First-principles data

free-standing ZrO2 slab (parent phase: polar orthorhombic Pca21, orientation: (011), cation layers: 8), polarization axis c, -1.5% applied biaxial strain, adsorbate-free by r2SCAN+rVV10 (remark: not checked against measurements) => excess energy of the equally strained parent bulk over the zero-strain bulk monoclinic polymorph (P21/c) 52.6 meV per cation